DFT results

AMSET without the carriers' screening of phonons (r²SCAN's bands fitted to HSE06's, with spin-orbit coupling) gives orthorhombic Al4SiC4 (Pnma) (temperature: 900, bands: hse06, carriers: holes, doping: 19) a μ_h (AMSET, 900 K) of 3 cm²/Vs, an AMSET hole mobility along the second-best axis at 900 K of 2 cm²/Vs, a ratio of POP to total scattering rate for holes in the pristine crystal at T = 900 K of 90 %, an inverse hole lifetime due to polar phonons in the impurity-free crystal at 900 K of 282.3 per ps, a hole mobility at p = 10¹⁹ cm⁻³ and 900 K (AMSET) of 3 cm²/Vs and a p-type conductivity at p = 10¹⁹ cm⁻³ and 900 K (AMSET) of 5 S/cm.
r²SCAN+rVV10 predicts that a rhombohedral Sn5SbTe4(0001) slab (R-3m) has a surface energy γ of 0.42 J/m^2.
r2SCAN predicts that orthorhombic TaFeB3 (Cmcm) has a CIE 1976 a,b chroma of 2, a perceptual lightness L* of 78, a CIELAB a* of 1, a b* (yellowness/blueness) of 2, a lowest plasma energy ħω_p over all polarisations of 2.64 eV and a ratio of the second-largest to the largest principal plasma energy of 0.74.
r²SCAN+rVV10 predicts that monoclinic Cu2ZnSnTe2Se2 (C2) has a formation energy of -0.34 eV per atom.
r²SCAN+U gives monoclinic MgV3O9 (C2/c) a volumetric mass density of 2.58 g/cc and an energy relative to the most stable decomposition products of 125 meV/atom.
r²SCAN+rVV10 gives tetragonal La5SbTe4 (I4/m) a mean atomic volume of 33.9 Å3/atom.
r2SCAN predicts that rhombohedral Y3MgRh4 (R-3m) has a total magnetic moment per atom of 0.00 μ_B/atom.
an optimally tuned hybrid with spin-orbit coupling gives AgZn2GaSe4 (I-42m) a theoretical band gap of 2.19 eV.